Crystal  Space group  Method  Result
Na2Zn3SnP4  Cm  r2SCAN  electron DOS mass mde 0.25 m_0; NC (300 K) 3.1e+18 cm^-3; energy of the next conduction band above the lowest one 1.08 eV; hole mass 0.44 m_0; hole DOS mass mdh 0.84 m_0; Nv at 300 K 1.9e+19 cm^-3
Na2ThSnTe4  P2/m  r²SCAN+rVV10  electron DOS mass mde 1.2 m_0; NC (300 K) 3.1e+19 cm^-3; energy of the next conduction band above the lowest one 0.60 eV; hole mass 0.67 m_0; hole DOS mass mdh 2.1 m_0; Nv at 300 K 7.6e+19 cm^-3
Sr2RhF7  P21/c  r2SCAN  electron DOS mass mde 7.8 m_0; NC (300 K) 5.4e+20 cm^-3; energy of the next conduction band above the lowest one 0.00 eV; hole DOS mass mdh 30 m_0; Nv at 300 K 4.1e+21 cm^-3; VB1–VB2 splitting 0.00 eV
Ni3Mn3Te2O16  Cm  r²SCAN+U  electron DOS mass mde 4.5 m_0; NC (300 K) 2.4e+20 cm^-3; energy distance to the next-lowest conduction band with the same spin orientation 0.21 eV; separation between the spin-up and spin-down conduction band minima 1.43 eV; hole mass 3.9 m_0; hole DOS mass mdh 4.8 m_0
Tutton salt Rb2Zn(SO4)2·6H2O  -  r2SCAN  electron DOS mass mde 0.52 m_0; NC (300 K) 9.3e+18 cm^-3; energy of the next conduction band above the lowest one 0.88 eV; hole mass 19 m_0; hole DOS mass mdh 15 m_0; Nv at 300 K 1.4e+21 cm^-3
KBa2IO6  R-3  r2SCAN  electron DOS mass mde 0.64 m_0; NC (300 K) 1.3e+19 cm^-3; energy of the next conduction band above the lowest one 2.12 eV; hole mass 4.2 m_0; hole DOS mass mdh 9.0 m_0; Nv at 300 K 6.8e+20 cm^-3
C5H5NO4S  P212121  r²SCAN+rVV10  electron DOS mass mde 9.8 m_0; NC (300 K) 7.7e+20 cm^-3; energy of the next conduction band above the lowest one 0.00 eV; hole mass 16 m_0; hole DOS mass mdh 15 m_0; Nv at 300 K 1.5e+21 cm^-3
TlCd2MnBr8  P-1  r²SCAN+U+rVV10  electron DOS mass mde 3.3 m_0; NC (300 K) 1.5e+20 cm^-3; energy distance to the next-lowest conduction band with the same spin orientation 2.89 eV; separation between the spin-up and spin-down conduction band minima 2.59 eV; hole mass 2.1 m_0; hole DOS mass mdh 2.8 m_0
BaSrMgSbP  Cmc21  r²SCAN+rVV10  electron DOS mass mde 0.52 m_0; NC (300 K) 9.3e+18 cm^-3; energy of the next conduction band above the lowest one 0.76 eV; hole mass 0.55 m_0; hole DOS mass mdh 0.78 m_0; Nv at 300 K 1.7e+19 cm^-3
Na2PaS3  C2/m  r2SCAN  electron DOS mass mde 14 m_0; NC (300 K) 1.3e+21 cm^-3; energy distance to the next-lowest conduction band with the same spin orientation 0.01 eV; hole DOS mass mdh 30 m_0; Nv at 300 K 4.1e+21 cm^-3; valence-band separation Ev1 − Ev2 within the VBM spin channel 2.36 eV
Rb3DyCl6  P21/c  r²SCAN+rVV10  electron DOS mass mde 1.8 m_0; NC (300 K) 6.2e+19 cm^-3; energy of the next conduction band above the lowest one 0.00 eV; hole mass 12 m_0; hole DOS mass mdh 13 m_0; Nv at 300 K 1.2e+21 cm^-3
LiPm2IrO6  P21/c  r2SCAN  electron DOS mass mde 4.0 m_0; NC (300 K) 2e+20 cm^-3; energy distance to the next-lowest conduction band with the same spin orientation 0.00 eV; hole mass 11 m_0; hole DOS mass mdh 10 m_0; Nv at 300 K 8.2e+20 cm^-3